First-principles data

| crystal | symmetry | case | functional | energy relative to the C2 order with 54% unlike pairs [meV/atom] |
|---|---|---|---|---|
| Si2SO3 | C2 | C2 order with 38% unlike pairs | RPA@r²SCAN | -21.91 |